Simulation summary

| Compound | Theory | Remark | E_segr vs the same defect in bulk TiN (<0 = bound) [eV] |
|---|---|---|---|
| diffusion of the N vacancy along the Σ13 (510)[001] symmetric tilt grain boundary in rock-salt TiN | DFT-PBEsol | not checked against measurements | -0.06 |